Task: estimate the RPBE on rescaled rev-vdW-DF2 geometries result for the In_Ni defect 0.5 Å beneath the Ni/Si-terminated (111) surface of NiSi (axes b < a < c) (remark: the same calculation in rev-vdW-DF2 missed its lab check on pure metals; a host atom moved far off its site).
Answer: E_f(In_Ni) vs. InH3(g) − 3/2 H2(g) and FM solid Ni -1.08 eV

Q: What does BEEF-vdW on rescaled rev-vdW-DF2 geometries give for Al-substituted ZrSi2(021) (Si-terminated, one Si → Al, site depth 5.3 Å) (axes c < a < b) (remark: the same calculation in rev-vdW-DF2 missed its lab check on pure metals)?
A: The energy to replace one silicon atom with aluminum using the elemental solids as reservoirs is 0.28 eV.

Q: What does rev-vdW-DF2 give for substitutional P on one Al site 2.3 Å below the Al-terminated θ-CuAl2(001) surface (remark: this method missed its lab check on pure metals)?
A: The reaction energy of P-for-Al substitution by PH3 gas, with 3/2 H2(g) and solid Al as by-products is 0.29 eV and the E_seg (vs. equivalent site 4.7 Å deep, negative when this site is preferred) is 0.01 eV.

Task: estimate the PBEsol on r2SCAN geometries result for P-for-Ti substitution in amorphous Ti42C17N41 (mean over sites) (remark: not checked against measurements; a learned potential made the glass).
Answer: substitutional formation energy referenced to bulk P and bulk Ti 3.64 eV